HSE06 hybrid DFT gives GeTi (F-43m) (cell parameters taken from SnGe) a calculated lowest direct bandgap of 0.951 eV.